{"formula": "the reaction NiCp2* → Ni(cyclo[CCHCHCHCH])(Cp)* + H* on Ni/Si-terminated NiSi(111) precovered with 7.8 Ni per nm²", "case": "1.54 nm² cell", "xc": "harmonic transition-state theory on RPBE//rev-vdW-DF2", "remark": "an adsorbate's ring lies on the surface, and has nearly left its metal; the barrier may be far too high, as the path may not begin at the reactant's lowest pose; may be too fast, as any rise to the separated fragments isn't counted", "log10 of the forward rate constant in s⁻¹ (200 °C)": 4.8, "log10 of the forward rate constant in s⁻¹ (300 °C)": 6.4, "log10 of the forward rate constant in s⁻¹ (400 °C)": 7.5}
{"formula": "In atom inserted into amorphous Ta50N32O18", "case": "relaxed from the largest voids, mean over sites", "xc": "PBEsol on r2SCAN geometries", "remark": "the same calculation in r2SCAN missed its lab check; a learned potential made the glass; some hops don't start from their lowest state; single hops understate the barrier to diffusion", "barrier of the easiest single hop [eV]": 2.24, "solution energy at the easiest hop's saddle (against bulk In) [eV]": 3.85}
{"formula": "bare amorphous Al2O3", "case": "surface Al atom (bonded to 4 O, and to Cl of the adsorbate; 1.0 Å below the adsorbate-free surface's top heavy atom) beside intact adsorbed TiCl4, coverage 0.90 per nm²", "xc": "PBEsol ΔSCF on r2SCAN+rVV10 geometries", "remark": "its lab check passed, but had no case like this; one small patch, and a learned potential made the glass; at best metastable, as a reacted form is lower", "core-level Al 2p3/2 binding-energy shift (relative to the substrate's own line) [eV]": 0.49}
{"formula": "O vacancy with 2 N in place of 2 O beside it near the interface of amorphous Al2O3 on monolayer MoS2", "case": "1.5 Å into the amorphous Al2O3 from interface 1", "xc": "HSE06+D3(BJ)", "remark": "one site in one model; a metastable level; includes a wider rearrangement of the stack; this method missed its lab check", "transition level above valence band of monolayer MoS2 (+2/+1) [eV]": 0.45}
{"formula": "Pt3Ge2", "sg": "Cmcm", "xc": "RPBE", "remark": "not checked against measurements; the lattice has imaginary phonons at 295 K in one or more functionals", "ballistic conductance per area (across the (111) plane) [×10¹⁵ S/m²]": 0.649, "ballistic conductance per area (mean over all planes) [×10¹⁵ S/m²]": 0.550}
{"formula": "bare Al(111)", "case": "W atom (in F4W; bonded to 4 F, and to Al of the surface) of the adsorbed product of the step WF5* → WF4* + F* (earlier: WF6 dissociates at its bond to F), coverage 0.91 per nm²", "xc": "r2SCAN+rVV10", "remark": "not fully relaxed in its magnetic state; may be in another magnetic state; the product may have lower forms", "shortest bond length W-F [Å]": 1.87, "longest bond length W-F [Å]": 2.08, "bond length W-Al (to the surface) [Å]": 2.47, "height above the adsorbate-free surface's top heavy atom [Å]": 2.1}
{"formula": "clean c(4×4)α-reconstructed GaAs(001) surface", "case": "reaction As4(g) → As4* (adsorption of a growth species), 1.28 nm² cell", "xc": "r2SCAN+rVV10", "remark": "not checked against measurements", "adsorption energy (negative if bound) [eV]": -1.03}
{"formula": "w-AlN", "case": "Sr dopant on an Al site (Sr(Al)), net spin 3 μB at charge +2 and 2 μB at charge +1, in a metastable form at charge +1", "xc": "DD-r2SCAN", "remark": "the spin is unsure", "transition level above valence band (+2/+1) [eV]": 0.78, "transition level below conduction band (+2/+1) [eV]": 5.87}